{"compound": "LaZn3Al", "space_group": "#107", "system": "at 8 gigapascals", "method": "DFT-r2SCAN", "unit cell dimension a [Å]": 4.220, "lattice parameter c [Å]": 10.15, "ρ [g cm⁻³]": 6.652, "average nearest-neighbor distance [Å]": 2.609, "shortest Al nearest-neighbour distance [Å]": 2.437, "first-shell Al bond distance (max.) [Å]": 2.501}
{"compound": "α-carbon tetrafluoride", "space_group": "#15", "system": "at 3 gigapascals", "method": "r²SCAN+D4", "remark": "doubtful", "hole eff. mass (directional harmonic avg.) [m_0]": 7.055}